DFT results

| Formula | Case | Functional | Remark | Result |
|---|---|---|---|---|
| (2×2) oxygen-covered Ru(0001) surface at 1/4 monolayer coverage in hcp sites | reaction Ru(dmbd)(CO)3 → C9H9O3Ru* + H* (dissociative adsorption; dmbd = 2,3-dimethylbutadiene), A = 1.01 nm² per surface cell | rev-vdW-DF2//r²SCAN+rVV10 | r2SCAN+rVV10 missed its lab check on barriers; a higher saddle may lie on the way | activation barrier (from the adsorbed state) 1.78 eV; transition-state energy (relative to the separated reactants) -1.31 eV; reverse barrier 0.25 eV |
| amorphous SiO2 slab terminated by 4.1 F per nm² | reaction SiMe3(NMe2) → SiMe3* + NMe2* (opening one of the surface's Si-O bonds; SiMe3(NMe2) = (dimethylamino)trimethylsilane), A = 1.45 nm² per cell | optB88-vdW//r²SCAN+rVV10 | r2SCAN+rVV10 missed its lab check on barriers; an unconfirmed saddle; one patch of a glass that a learned potential made; the slab has a lower form | activation barrier (from the adsorbed state) 1.16 eV; transition-state energy (relative to the separated reactants) 0.26 eV |
| (0001)-oriented β-Si3N4 covered by NH2 and NH species at respective areal densities of 6.0 and 6.0 per nm² | etch step (*N)2(*NH)Si(CF3) + HF(g) → (*N)2SiF(CF3) + *NH2 (HF breaking the Si-N back bond (to *NH)), simulation cell of 1.50 nm² | r²SCAN+rVV10 | this method missed its lab check on barriers; a higher saddle may lie on the way | activation barrier (from the adsorbed state) 1.97 eV; transition-state energy (relative to the separated reactants) 1.24 eV; reverse barrier (from an intermediate) 0.45 eV |
| otherwise clean GaAs(110) | reaction C2H5* → H* + C2H4(g) (β-hydride elimination; the group's β H atom goes to a surface As atom that is bonded to its site) at two bonded surface atoms (Ga-C2H5 and bare As), 1.35 nm² cell | r²SCAN+rVV10 | not checked against measurements | activation barrier 1.48 eV; reverse barrier (from the adsorbed products) 0.47 eV; overall barrier (largest rise from any state to a later one, desorption included) 1.53 eV |
| hydrogen-covered silicon (001) 2×1 surface | reaction H* + H* → H2(g) (recombinative desorption) with one atom from each of two neighbouring top atoms that aren't dimerised (SiH-H and GeH-H), A = 2.36 nm² per surface cell | HSE06-D3(BJ)//r²SCAN+rVV10 | r2SCAN+rVV10 missed its lab check on barriers; a lower path may exist | activation barrier 2.37 eV; reverse barrier (from the adsorbed products) 2.34 eV |
| hydrogen-passivated (2×1) reconstruction of the silicon (001) surface, outside the reaction site | reaction C2H4(g) → C2H4* (addition to dangling bonds; one C atom bonds to each site) at the two atoms of one dimer (bare Ge and bare Ge), A = 2.36 nm² per surface cell | ωB97M-V//r²SCAN+rVV10 with a CCSD(T) cluster correction | r2SCAN+rVV10 missed its lab check on barriers | activation barrier (from the adsorbed state) 0.44 eV; transition-state energy (relative to the separated reactants) -0.19 eV; reverse barrier 1.39 eV |
| Cu2O(100) with 5.6 bridging OH per nm² (a model of copper's native oxide) | reaction C6H11O* + H2 → C6H12O + H* at a full inhibitor layer of 3-hexyne (bound by hexyne + H* → C6H11*; 2.8 per nm²), 1.43 nm² cell | optB88-vdW//r²SCAN+rVV10 | r2SCAN+rVV10 missed its lab check on layers' densities and losses; an unconfirmed saddle | activation barrier (from the adsorbed state) 1.07 eV; transition-state energy (relative to the separated reactants) 1.00 eV |
| bare TiSi2 (C54) (001) | reaction hexyne → C6H9* + H* (by C-H scission; hexyne = 3-hexyne), A = 1.57 nm² per cell | optB88-vdW//r²SCAN+rVV10 | r2SCAN+rVV10 missed its lab check on barriers; the adsorbed molecule has a nearly broken bond; the slab has a lower form | activation barrier (from the adsorbed state) 0.62 eV |
| clean amorphous InGaZnO4 surface | etch step PF3(g) → F (on 1 In and 1 Zn) + PF2 (on 1 O) (PF3 breaking its P-F bond), simulation cell of 1.16 nm² | r²SCAN+rVV10 | not checked against measurements; one patch of a glass that a learned potential made | activation barrier (from the adsorbed state) 0.40 eV; transition-state energy (relative to the separated reactants) -0.35 eV; reverse barrier 1.17 eV; overall barrier (largest rise from any state to a later one) 0.40 eV |
| bare tungsten(110) | reaction HfCp2Me2 → C12H15Hf* + H* (by C-H scission; HfCp2Me2 = bis(cyclopentadienyl)dimethylhafnium), A = 1.13 nm² per cell | r²SCAN+rVV10 | this method missed its lab check on barriers; a higher saddle may lie on the way; a lower path may exist; the adsorbed molecule has a nearly broken bond | activation barrier (from the adsorbed state) 2.75 eV |
| hexagonal wurtzite ZnO(0001) surface hydroxylated with 5.6 bridge-bonded OH per nm² | reaction O-ZnEt* + OH → O-Zn(OH)* + Et (ligand's substitution by a radical; following O-H* + ZnEt2 → O-ZnEt* + C2H6; the grafted Zn is bonded to one O and one OH of the surface), A = 1.08 nm² per surface cell | r²SCAN+rVV10 | not checked against measurements; no saddle was found; the polar slab has an unscreened field; the surface has already gained unpaired spins | activation barrier (from the adsorbed state) 0.69 eV |
| bare amorphous HfO2 | reaction SiMe3(NMe2) → SiMe3* + NMe2* (dissociative adsorption), 1.19 nm² cell | r²SCAN+rVV10 | this method missed its lab check on barriers; one patch of a glass that a learned potential made | activation barrier (from the adsorbed state) 0.81 eV; transition-state energy (relative to the separated reactants) -0.96 eV; reverse barrier 1.43 eV; overall barrier (largest rise from any state to a later one) 0.81 eV |